Calculated properties

RPBE on rescaled r2SCAN geometries gives an unsupported 0.87-nm-thick nanosheet with (111) faces, made of TiSi2 (Fddd) (a<b<c axis convention, 14 atomic layers, both sides ending in Si with the cut 0.28 Å above the next Si layer, ordered layer of adsorbed F (4.4 atoms/nm²) on the top surface) an electronic density of states D(E_F) per atom of the conducting material of 0.403 states/(eV atom).